Calculated properties

crystal, symmetry, case, functional, electronic DOS in a window of about ±0.4 eV centered on the Fermi energy [states/eV per atom]
ZnCu, Fd-3m, -, r²SCAN+SOC, 0.261
Sr2Zn4AlGe3, "P-4m2, #115", "neutral boron interstitial (B_i), 30-atom host supercell", HSE06 hybrid DFT, 0.186
TiPd5Si, "P4/mmm, #123", "neutral palladium antisite on the silicon site (Pd_Si), 28-atom host supercell", r2SCAN meta-GGA, 0.313
Ag2Zn8Ga, "C2/m, #12", -, DFT (PBEsol), 0.277